Calculated properties

Calculations on La7Bi2SbN2 [I4/mmm] with GGA-PBEsol yield a density of states within about 0.4 eV of the Fermi level of 0.750 states/eV per atom. Calculations on Y replacing Sc (6-fold site) in Sc4ZnN3 [P63/mmc] (x_Y = 4.17%) with HSE yield a density of states within about 0.4 eV of the Fermi level of 0.279 states/eV per atom. With HSE, we obtain for Al replacing Zn (12-fold site) in YPd4Zn8 [C2/m] (sublattice concentration 1/16) a density of states within about 0.4 eV of the Fermi level of 0.356 states/eV per atom. With GGA-PBEsol, we obtain for a neutral missing Cu atom (site 3 of 3) in Ti4Cu3Al [P4mm] (32 atoms/cell) a density of states within about 0.4 eV of the Fermi level of 0.610 states/eV per atom. Calculations on YNi2Al3 [P6/mmm] with AM05 yield a density of states within about 0.4 eV of the Fermi level of 0.468 states/eV per atom. Calculations on Hf replacing Nb (site 1 of 2) in TiNb3Mo4 [Pmmm] (x_Hf = 16.7%) with HSE (remark: doubtful) yield a density of states within about 0.4 eV of the Fermi level of 0.844 states/eV per atom. With HSEsol, we obtain for a neutral missing Sr atom in SrY2Al9 [R-3m] (48 atoms/cell) a density of states within about 0.4 eV of the Fermi level of 0.364 states/eV per atom. With GGA-PBEsol, we obtain for Zr3Nb2Sn3 [P63/mcm] a density of states within about 0.4 eV of the Fermi level of 0.706 states/eV per atom. Calculations on Ni replacing Pt (4-fold site) in Y2Pt3AuAl4 [P-4m2] (sublattice concentration 1/12) with r²SCAN yield a density of states within about 0.4 eV of the Fermi level of 0.564 states/eV per atom. With HISS, we obtain for W2Ir9Pt [P4/mmm] a density of states within about 0.4 eV of the Fermi level of 0.385 states/eV per atom. Calculations on a neutral Ag-on-La antisite defect (14-fold site) in Mg5La6Ag [Cmmm] (36 atoms/cell) with GGA-PBEsol yield a density of states within about 0.4 eV of the Fermi level of 1.034 states/eV per atom. With LDA, we obtain for Sn replacing Ge (site 1 of 2) in Si3CGe2 [P3m1] (sublattice concentration 1/8) a density of states within about 0.4 eV of the Fermi level of 0.152 states/eV per atom.